DFT results

Crystal & System & Functional & Remark & Result \\
\hline
surface reaction CH$_2$C(C)CH_ads → CHC(C)CH_ads + H_ads on single-crystal Mo(111) & - & harmonic transition-state theory on r2SCAN+rVV10//rev-vdW-DF2 & the same calculation in rev-vdW-DF2 missed its lab check on barriers & log10 of the forward rate constant in s⁻¹ (200 °C) 5.3; log10 of the forward rate constant in s⁻¹ (300 °C) 6.6; log10 of the forward rate constant in s⁻¹ (400 °C) 7.6; log10 of the backward rate constant in s⁻¹ (300 °C, per site at unit coverages) 3.8 \\
reaction Ti(N(CH3)2)2(C2H4)Cl* → Ti(N(CH3)2)2Cl* + C2H4* on Al-terminated γ-TiAl(110) & - & harmonic transition-state theory on RPBE//rev-vdW-DF2 & may include the slab's own magnetism; the program warned about an electronic state & log10 of the forward rate constant in s⁻¹ (200 °C) 9.7; log10 of the forward rate constant in s⁻¹ (300 °C) 10.4; log10 of the forward rate constant in s⁻¹ (400 °C) 11.0; log10 of the backward rate constant in s⁻¹ (300 °C, per site at unit coverages) 9.3 \\
the reaction AlH(CH3)2I* + Cu* → AlH(CH3)I* + Cu(CH3)* on Al-terminated θ-CuAl2(001) & - & harmonic transition-state theory on RPBE//rev-vdW-DF2 & the surface itself rearranges; the saddle is only one stage's, and another may be higher; DFT didn't follow the whole path & log10 of the forward rate constant in s⁻¹ (200 °C, per site at unit coverages) 6.8; log10 of the forward rate constant in s⁻¹ (300 °C, per site at unit coverages) 7.7; log10 of the forward rate constant in s⁻¹ (400 °C, per site at unit coverages) 8.4 \\
SiH$_2$OCH$_3$* → CH$_3$O* + SiH$_2$* on Si-terminated TaSi$_2$(10$\bar{1}$2) & - & harmonic transition-state theory on rev-vdW-DF2 & this method missed its lab check on barriers; the surface itself rearranges & log10 of the forward rate constant in s⁻¹ (200 °C) 11.0; log10 of the forward rate constant in s⁻¹ (300 °C) 11.4; log10 of the forward rate constant in s⁻¹ (400 °C) 11.6 \\
dissociation of adsorbed SiHN(CH$_3$)$_2$ into adsorbed N(CH$_3$)$_2$ and SiH on the Si-terminated (112) surface of tetragonal WSi$_2$ & - & harmonic transition-state theory on RPBE//rev-vdW-DF2 & the surface itself rearranges & log10 of the forward rate constant in s⁻¹ (200 °C) 13.0; log10 of the forward rate constant in s⁻¹ (300 °C) 13.1; log10 of the forward rate constant in s⁻¹ (400 °C) 13.1 \\
cyclo[SiSiSi](ad) → SiSiSi(ad) isomerization at the Ru(10$\bar{1}$5) surface & - & harmonic transition-state theory on RPBE//rev-vdW-DF2 & an adsorbate's atoms are at most weakly bonded to each other & log10 of the forward rate constant in s⁻¹ (200 °C) 2.2; log10 of the forward rate constant in s⁻¹ (300 °C) 4.1; log10 of the forward rate constant in s⁻¹ (400 °C) 5.4; log10 of the backward rate constant in s⁻¹ (300 °C) -3.1 \\
reaction CN* → C* + N* on Ru/Si-terminated CsCl-type RuSi(110) & - & harmonic transition-state theory on rev-vdW-DF2 & this method missed its lab check on barriers & log10 of the forward rate constant in s⁻¹ (200 °C) -10.9; log10 of the forward rate constant in s⁻¹ (300 °C) -6.9; log10 of the forward rate constant in s⁻¹ (400 °C) -4.2; log10 of the backward rate constant in s⁻¹ (300 °C, per site at unit coverages) -3.1 \\
surface reaction Ta(NH$_2$)I* → TaI* + NH$_2$* on the N termination of ε-phase TaN(10$\bar{1}$1) & - & harmonic transition-state theory on RPBE//rev-vdW-DF2 & - & log10 of the forward rate constant in s⁻¹ (200 °C) 5.8; log10 of the forward rate constant in s⁻¹ (300 °C) 7.1; log10 of the forward rate constant in s⁻¹ (400 °C) 7.9; log10 of the backward rate constant in s⁻¹ (300 °C, per site at unit coverages) 6.7 \\
splitting of adsorbed CH into adsorbed carbon and adsorbed H on Si-terminated NbSi$_2$(10$\bar{1}$2) & - & harmonic transition-state theory on r2SCAN+rVV10//rev-vdW-DF2 & the same calculation in rev-vdW-DF2 missed its lab check on barriers & log10 of the forward rate constant in s⁻¹ (200 °C) -3.5; log10 of the forward rate constant in s⁻¹ (300 °C) -0.6; log10 of the forward rate constant in s⁻¹ (400 °C) 1.5; log10 of the backward rate constant in s⁻¹ (300 °C, per site at unit coverages) 4.4 \\
the reaction Al(CH3)Cl2* → AlCl2* + CH3* on Ni(111) & - & harmonic transition-state theory on optB88-vdW//rev-vdW-DF2 & the same calculation in rev-vdW-DF2 missed its lab check on barriers; a bond is so stretched that an adsorbate may be little more than its pieces; no saddle, as the path falls straight to the products & log10 of the forward rate constant in s⁻¹ (200 °C) 9.4; log10 of the forward rate constant in s⁻¹ (300 °C) 9.8; log10 of the forward rate constant in s⁻¹ (400 °C) 10.1 \\
reaction Sc(C2H5)Cp2* → ScCp2* + C2H5* on Al/Sc-terminated Al3Sc(111) & - & harmonic transition-state theory on r2SCAN+rVV10//rev-vdW-DF2 & the same calculation in rev-vdW-DF2 missed its lab check on barriers; the saddle has no imaginary mode on a rigid slab & log10 of the forward rate constant in s⁻¹ (200 °C) 12.7; log10 of the forward rate constant in s⁻¹ (300 °C) 12.7; log10 of the forward rate constant in s⁻¹ (400 °C) 12.7; log10 of the backward rate constant in s⁻¹ (300 °C, per site at unit coverages) 7.5 \\
reaction Cu(Me-amd)* → Cu* + Me-amd* on Cu(111) & Me-amd: N,N'-dimethylacetamidinate & harmonic transition-state theory on r2SCAN+rVV10//rev-vdW-DF2 & the same calculation in rev-vdW-DF2 missed its lab check on barriers; the saddle has no imaginary mode on a rigid slab & log10 of the forward rate constant in s⁻¹ (200 °C) 10.7; log10 of the forward rate constant in s⁻¹ (300 °C) 11.0; log10 of the forward rate constant in s⁻¹ (400 °C) 11.3; log10 of the backward rate constant in s⁻¹ (300 °C, per site at unit coverages) 11.3; log10 of the reaction probability per collision from the gas (300 °C) 0.0 \\
surface reaction AlHCl$_2$_ads → AlHCl_ads + Cl_ads on single-crystal Rh(111) & - & harmonic transition-state theory on optB88-vdW//rev-vdW-DF2 & the same calculation in rev-vdW-DF2 missed its lab check on barriers & log10 of the forward rate constant in s⁻¹ (200 °C) 10.2; log10 of the forward rate constant in s⁻¹ (300 °C) 10.6; log10 of the forward rate constant in s⁻¹ (400 °C) 10.9; log10 of the reaction probability per collision from the gas (300 °C) 0.0 \\
reaction cyclo[CCHCHCHCH]* → cyclo[CCCHCHCH]* + H* on Mo/Si-terminated tetragonal MoSi2(110) & - & harmonic transition-state theory on rev-vdW-DF2 & this method missed its lab check on barriers & log10 of the forward rate constant in s⁻¹ (200 °C) 9.8; log10 of the forward rate constant in s⁻¹ (300 °C) 10.5; log10 of the forward rate constant in s⁻¹ (400 °C) 11.1; log10 of the backward rate constant in s⁻¹ (300 °C, per site at unit coverages) 4.1 \\
Co(CO)$_3$* → Co(CO)$_2$* + CO* on Co/Si-terminated CoSi$_2$(110) & - & harmonic transition-state theory on RPBE//rev-vdW-DF2 & - & log10 of the forward rate constant in s⁻¹ (200 °C) 9.9; log10 of the forward rate constant in s⁻¹ (300 °C) 10.4; log10 of the forward rate constant in s⁻¹ (400 °C) 10.8; log10 of the backward rate constant in s⁻¹ (300 °C, per site at unit coverages) 6.6 \\
the reaction (Cp)* + O* → cyclo[CCHCHCHCH]* + OH* on Ir(111) & - & harmonic transition-state theory on optB88-vdW//rev-vdW-DF2 & the same calculation in rev-vdW-DF2 missed its lab check on barriers & log10 of the forward rate constant in s⁻¹ (200 °C, per site at unit coverages) -3.4; log10 of the forward rate constant in s⁻¹ (300 °C, per site at unit coverages) -0.5; log10 of the forward rate constant in s⁻¹ (400 °C, per site at unit coverages) 1.6; log10 of the backward rate constant in s⁻¹ (300 °C, per site at unit coverages) 7.0 \\
surface reaction SiH$_2$Br$_2$_ads → SiH$_2$Br_ads + Br_ads on single-crystal W(110) & - & harmonic transition-state theory on optB88-vdW//rev-vdW-DF2 & the same calculation in rev-vdW-DF2 missed its lab check on barriers; it probably has a faster way to split; further bonds break past the saddle & log10 of the forward rate constant in s⁻¹ (200 °C) 11.8; log10 of the forward rate constant in s⁻¹ (300 °C) 12.0; log10 of the forward rate constant in s⁻¹ (400 °C) 12.1; log10 of the backward rate constant in s⁻¹ (300 °C, per site at unit coverages) 3.6; log10 of the reaction probability per collision from the gas (300 °C) 0.0 \\
CHCHCCH* → C$_2$H$_2$* + CHC* on Si-terminated IrSi(011) (lattice parameters b < a < c) & - & harmonic transition-state theory on r2SCAN+rVV10//rev-vdW-DF2 & the same calculation in rev-vdW-DF2 missed its lab check on barriers & log10 of the forward rate constant in s⁻¹ (200 °C) -10.3; log10 of the forward rate constant in s⁻¹ (300 °C) -6.1; log10 of the forward rate constant in s⁻¹ (400 °C) -3.2; log10 of the backward rate constant in s⁻¹ (300 °C, per site at unit coverages) -0.4 \\
reaction AlH(CH$_3$)$_2$F* + TiF$_3$* → Al(CH$_3$)$_2$F* + TiHF$_3$* on the Al-terminated Al$_3$Ti(110) surface & - & harmonic transition-state theory on optB88-vdW//rev-vdW-DF2 & the same calculation in rev-vdW-DF2 missed its lab check on barriers & log10 of the forward rate constant in s⁻¹ (200 °C, per site at unit coverages) 9.9; log10 of the forward rate constant in s⁻¹ (300 °C, per site at unit coverages) 10.4; log10 of the forward rate constant in s⁻¹ (400 °C, per site at unit coverages) 10.7; log10 of the backward rate constant in s⁻¹ (300 °C, per site at unit coverages) 7.6 \\
splitting of chemisorbed TiCl$_3$ into adsorbed TiCl$_2$ and a chlorine adatom on Si-terminated C54-type TiSi$_2$(111) & - & harmonic transition-state theory on optB88-vdW//rev-vdW-DF2 & the same calculation in rev-vdW-DF2 missed its lab check on barriers; the saddle has no imaginary mode on a rigid slab; an earlier saddle may be higher; the saddle is mainly another motion than the bond's breaking & log10 of the forward rate constant in s⁻¹ (200 °C) 8.8; log10 of the forward rate constant in s⁻¹ (300 °C) 9.3; log10 of the forward rate constant in s⁻¹ (400 °C) 9.8; log10 of the backward rate constant in s⁻¹ (300 °C, per site at unit coverages) 10.8 \\
Al(C$_2$H$_5$)$_2$* → Al(C$_2$H$_5$)* + C$_2$H$_5$* on Al-terminated RuAl(100) & - & harmonic transition-state theory on rev-vdW-DF2 & this method missed its lab check on barriers & log10 of the forward rate constant in s⁻¹ (200 °C) 7.5; log10 of the forward rate constant in s⁻¹ (300 °C) 8.4; log10 of the forward rate constant in s⁻¹ (400 °C) 9.0; log10 of the backward rate constant in s⁻¹ (300 °C, per site at unit coverages) 9.9 \\
reaction Me-amd* → CH3CNCH3* + CH3N* on Ni/Si-terminated NiSi(111) & Me-amd: N,N'-dimethylacetamidinate & harmonic transition-state theory on rev-vdW-DF2 & this method missed its lab check on barriers & log10 of the forward rate constant in s⁻¹ (200 °C) 8.3; log10 of the forward rate constant in s⁻¹ (300 °C) 9.1; log10 of the forward rate constant in s⁻¹ (400 °C) 9.7; log10 of the backward rate constant in s⁻¹ (300 °C, per site at unit coverages) 3.7 \\
dissociation of adsorbed CH$_3$F into adsorbed CH$_3$ and F on Mo/N-terminated β-Mo$_2$N(001) & - & harmonic transition-state theory on r2SCAN+rVV10//rev-vdW-DF2 & the same calculation in rev-vdW-DF2 missed its lab check on barriers & log10 of the forward rate constant in s⁻¹ (200 °C) 5.4; log10 of the forward rate constant in s⁻¹ (300 °C) 6.4; log10 of the forward rate constant in s⁻¹ (400 °C) 7.2; log10 of the backward rate constant in s⁻¹ (300 °C, per site at unit coverages) -11.7; log10 of the reaction probability per collision from the gas (300 °C) -3.6 \\
reaction Al(EtCp)(CH3)* → Al(CH3)* + (EtCp)* on Al/Ni-terminated NiAl(110) & - & harmonic transition-state theory on rev-vdW-DF2 & this method missed its lab check on barriers & log10 of the forward rate constant in s⁻¹ (200 °C) 8.6; log10 of the forward rate constant in s⁻¹ (300 °C) 9.2; log10 of the forward rate constant in s⁻¹ (400 °C) 9.7; log10 of the backward rate constant in s⁻¹ (300 °C, per site at unit coverages) 8.9 \\